Crystal & Symmetry & Case & Method & Remark & Result & observed \\
\hline
Ca2V2S3O3 & Fmm2 & - & r²SCAN & not the ground state; doubtful: it relaxed to a cell whose proportions differ from the given one's by over 8% & formation energy -2.2 eV/atom & - \\
RbCrS2O8 & P-3 & - & OFR2 & - & formation energy -1.7 eV/atom & - \\
Cu2Sb-type MnAlGe & P4/nmm & - & optB88-vdW & - & magnetic moment 0.6 μB/atom & saturation moment per atom = 0.567 μB (Cu2Sb type) \\
Hf5TaSiC3 & P3m1 & - & revTPSS & - & formation energy -0.6 eV/atom & - \\
BaCdNH & P63mc & - & PET-MAD-S 1.6 (machine-learned potential) & - & bulk modulus 52 GPa & - \\
Y2Pt2In & P4/mbm & +1.5% (001) biaxial strain & r2SCAN+SOC & - & mean in-plane stress, positive in tension 2.324 GPa & - \\
NbSnS2Se2 & C2/m & - & HSE06+D3(BJ) & - & formation energy -0.7 eV/atom & - \\
CsNaMgPb & Ama2 & -1.5% [001] uniaxial strain & PET-OMat-S (machine-learned potential) & - & volume 42 Å³/atom & - \\
Al2TeS & P4/mmm & - & LDA & - & calculated band gap 0.0 eV & - \\
KAc2OsSe6 & Fm-3m & - & BEEF-vdW & doubtful; without LO-TO splitting & highest zone-center phonon 293 cm-1 & - \\
NbW4Mo5 & P4/mmm & - & MACE-MPA-0 (machine-learned potential) & without LO-TO splitting & highest zone-center phonon 266 cm-1 & - \\
ZrCo5 & F-43m & -3.6% [111] uniaxial strain & PBEsol & - & volume 12 Å³/atom & - \\
tetragonal calcium titanium trioxide & - & -1.5% [110] uniaxial strain & r2SCAN+D3(BJ) & doubtful & electron effective mass 0.89 m_e & - \\
TaNb4Ru5 & P2/m & +2.4% uniaxial strain along [001] & r²SCAN & - & density of states within about 0.2 eV of the Fermi level 0.614 states/eV per atom; uniaxial stress, positive in tension 5.566 GPa & - \\
NbPt3S8 & P-3m1 & +3.6% (0001) biaxial strain, out-of-plane dimension fixed & r2SCAN+D3(BJ) & - & density of states within about 0.4 eV of the Fermi level 0.211 states/eV per atom; energy relative to the unstrained cell 35.11 meV/atom; mean in-plane stress, positive in tension 7.747 GPa & - \\
MgCdSe2 & P3m1 & - & r²SCAN & - & volume 28 Å³/atom & - \\
C5FeO5 & C2/c & -2.4% (100) biaxial strain & rVV10 & - & electron effective mass 4.38 m_e & - \\
MgPb3Se2Te2 & R3m & -3% (10-10) biaxial strain & HSE06 & - & lattice constant c 41.95 Å; density 7.516 g/cm³; mean distance to the nearest neighbour 2.933 Å; shortest distance from Pb to its first shell of neighbours 2.941 Å; longest distance from Pb to its first shell of neighbours 3.363 Å; strain normal to the (10-10) plane 4.822 % & - \\
BaHgIn & C2/m & on the lattice of BaZnIn & r²SCAN & - & mean distance to the nearest neighbour 3.067 Å; mean distance from the Hg site to its 4 nearest neighbours 2.990 Å & - \\
MgCdZnSnS4 & I-4 & - & PBEsol & - & hole mass (harmonic mean over directions) 0.691 m_e & - \\
Fe10CoPd & C2/m & uniaxially strained by +2% along [010], zero transverse strain & r²SCAN & - & density of states within about 0.4 eV of the Fermi level 0.555 states/eV per atom; spin polarisation near the Fermi level -54.54 %; largest spin moment on one atom 3.040 μB; energy relative to the unstrained cell 3.637 meV/atom; uniaxial stress, positive in tension 4.549 GPa & - \\
Ni2CuTi5 & Imm2 & - & rev-vdW-DF2 & doubtful: it includes the strain energy of another functional's geometry & formation energy -0.1 eV/atom & - \\
AgYPo2 & Fd-3m & - & LDA & - & electron effective mass 0.08 m_e & - \\
RuO4 (ruthenium tetraoxide) & C2/c & -1.5% [100] uniaxial strain & r2SCAN+D3(BJ) & - & lattice constant a 9.006 Å; lattice constant b 4.319 Å; lattice constant c 8.283 Å; density 3.799 g/cm³; mean distance to the nearest neighbour 1.688 Å; shortest distance from Ru to its first shell of neighbours 1.688 Å & unstrained RuO4 (monoclinic, C2/c): density = 3.29 g/cm³ (298 K) \\